Simulation summary

intermetallic BaRhIrSn2(100) surface [P4/nmm], 4.6 Å film by r²SCAN -> mean distance to the nearest neighbour 2.712 Å, distance between the film's outermost nuclei 3.163 Å, shortest distance between two atoms 2.627 Å
scandium selenide (Sc3Se) [Cmcm], (001) surface, 4.2 Å film by r²SCAN -> mean distance to the nearest neighbour 2.786 Å, distance between the film's outermost nuclei 3.310 Å, shortest distance between two atoms 2.745 Å
intermetallic Ba2Pt, film with its surfaces parallel to the (11-20) planes, about 9 Å thick, with Cu for the outermost Pt by GGA-PBEsol -> mean distance to the nearest neighbour 3.046 Å, height between the outermost atoms 6.794 Å, distance from a replaced site to the nearest atom of the rest of the film 3.147 Å
nickel gold antimonide (Ni3AuSb8) [R-3], (0001) surface, 3.6 Å film by r²SCAN -> mean distance to the nearest neighbour 2.706 Å, distance between the film's outermost nuclei 2.036 Å, shortest distance between two atoms 2.657 Å
In2GaP2Sb [Cm], (010) surface, 8.4 Å film by HSE -> mean distance to the nearest neighbour 2.467 Å, distance between the film's outermost nuclei 7.280 Å, shortest distance between two atoms 2.322 Å
Mg2GeO4(001) surface [Fddd], 13.5 Å film by HSE -> mean distance to the nearest neighbour 1.820 Å, distance between the film's outermost nuclei 12.29 Å, shortest distance between two atoms 1.741 Å
PbO [P212121], (100) surface, 7.9 Å film by HSE -> mean distance to the nearest neighbour 2.211 Å, distance between the film's outermost nuclei 4.729 Å, shortest distance between two atoms 2.169 Å
ZrWMoS6 [Cm], sheet, 1 layer by HSE06+D3 -> mean distance to the nearest neighbour 2.411 Å, height between the outermost atoms 3.200 Å, lattice constant a 3.266 Å, lattice constant b 17.11 Å
intermetallic SrRh2Ga2(100) surface [I4/mmm], 6.5 Å film by r²SCAN -> mean distance to the nearest neighbour 2.593 Å, distance between the film's outermost nuclei 4.448 Å, shortest distance between two atoms 2.383 Å
HfPd2Sn, (110) film, about 9 Å thick, with Mg for the outermost Hf by GGA-PBEsol -> mean distance to the nearest neighbour 2.730 Å, height between the outermost atoms 7.100 Å, distance from a replaced site to the nearest atom of the rest of the film 2.857 Å
ordered LaSe0.8S0.2(100) surface [I4/mmm], 8.5 Å film by r²SCAN -> mean distance to the nearest neighbour 2.962 Å, distance between the film's outermost nuclei 6.697 Å, shortest distance between two atoms 2.836 Å
barium yttrium silver selenide (BaYAgSe3) [Cmcm], (110) surface, 8.1 Å film by HSE -> mean distance to the nearest neighbour 2.717 Å, distance between the film's outermost nuclei 7.706 Å, shortest distance between two atoms 2.562 Å
RhBr3 [C2/m], sheet, 1 layer by HSE06+D3 -> mean distance to the nearest neighbour 2.476 Å, height between the outermost atoms 2.798 Å, lattice constant a 6.307 Å
gallium tin iodide (Ga2SnI6) [R3], 2D sheet, 2 layers by HSE06+D3 -> mean distance to the nearest neighbour 2.635 Å, height between the outermost atoms 12.27 Å, mean spacing of the layers 8.016 Å
BeP2 [P21/c], (001) surface, 10.3 Å film by HSE -> mean distance to the nearest neighbour 2.104 Å, distance between the film's outermost nuclei 9.655 Å, shortest distance between two atoms 2.050 Å
intermetallic Pd3Ag4(010) surface [Immm], 9.9 Å film by r²SCAN -> mean distance to the nearest neighbour 2.802 Å, distance between the film's outermost nuclei 8.000 Å, shortest distance between two atoms 2.769 Å
intermetallic V4Cr2Mn3(0001) surface [P-3m1], 14.9 Å film by r²SCAN -> mean distance to the nearest neighbour 2.370 Å, distance between the film's outermost nuclei 13.54 Å, shortest distance between two atoms 2.184 Å
rubidium gold copper telluride (Rb2AuCuTe2), film with its surfaces parallel to the (100) planes, about 8 Å thick (on the ordered crystal's own axes), with Tl for the outermost Rb by GGA-PBEsol -> mean distance to the nearest neighbour 2.738 Å, height between the outermost atoms 4.298 Å, distance from a replaced site to the nearest atom of the rest of the film 3.248 Å
Ba3Sr [C2/m], (100) surface, 15.3 Å film by r²SCAN -> mean distance to the nearest neighbour 4.447 Å, distance between the film's outermost nuclei 12.79 Å, shortest distance between two atoms 4.384 Å
calcium zinc oxide (Ca5ZnO6) [C2/m], (010) surface, 10.0 Å film by HSE -> mean distance to the nearest neighbour 2.197 Å, distance between the film's outermost nuclei 8.181 Å, shortest distance between two atoms 1.987 Å
ThPo2Br2(001) surface [C2/m], 20.2 Å film by GGA-PBEsol -> mean distance to the nearest neighbour 2.943 Å, distance between the film's outermost nuclei 18.36 Å, shortest distance between two atoms 2.888 Å
sodium silver carbide (NaAgC2) [P4/mmm], (110) surface, 10.5 Å film by HSE -> mean distance to the nearest neighbour 1.807 Å, distance between the film's outermost nuclei 8.193 Å, shortest distance between two atoms 1.237 Å
intermetallic Co3Ag3Cu(11-20) surface [R3m], 5.3 Å film by GGA-PBEsol -> mean distance to the nearest neighbour 2.442 Å, distance between the film's outermost nuclei 4.287 Å, shortest distance between two atoms 2.235 Å
HfSeTe(100) surface [F-43m], 9.7 Å film by r²SCAN -> mean distance to the nearest neighbour 2.632 Å, distance between the film's outermost nuclei 8.360 Å, shortest distance between two atoms 2.487 Å
Mg6Si2N [Fm-3m], (111) surface, 4.9 Å film by r²SCAN -> mean distance to the nearest neighbour 2.290 Å, distance between the film's outermost nuclei 2.464 Å, shortest distance between two atoms 2.107 Å
strontium manganese fluoride (SrMn2F6) [C2/m], (010) surface, 4.1 Å film by HSE (remark: not the ground state) -> mean distance to the nearest neighbour 2.061 Å, distance between the film's outermost nuclei 3.010 Å, shortest distance between two atoms 1.965 Å
intermetallic Ca2Au2Al(100) surface [C2/c], 9.8 Å film by r²SCAN -> mean distance to the nearest neighbour 2.765 Å, distance between the film's outermost nuclei 8.138 Å, shortest distance between two atoms 2.584 Å
intermetallic Ba3Ag2Sn2(010) surface [C2/m], 9.9 Å film by r²SCAN -> mean distance to the nearest neighbour 3.076 Å, distance between the film's outermost nuclei 7.689 Å, shortest distance between two atoms 2.788 Å
titanium sulfide (TiS2) [R3m], 2D sheet, 1 layer by r2SCAN+D3(BJ) -> mean distance to the nearest neighbour 2.438 Å, height between the outermost atoms 2.997 Å, lattice constant a 3.332 Å
RuNi3Al4 [P4/mmm], (110) surface, 6.2 Å film by r²SCAN -> mean distance to the nearest neighbour 2.454 Å, distance between the film's outermost nuclei 4.273 Å, shortest distance between two atoms 2.355 Å
intermetallic V3Cr2Ru(101) surface [P4/mmm], 5.5 Å film by r²SCAN -> mean distance to the nearest neighbour 2.358 Å, distance between the film's outermost nuclei 4.224 Å, shortest distance between two atoms 2.333 Å
intermetallic Y4AgZn(110) surface [P4/mmm], 10.0 Å film by r²SCAN -> mean distance to the nearest neighbour 3.019 Å, distance between the film's outermost nuclei 7.449 Å, shortest distance between two atoms 3.014 Å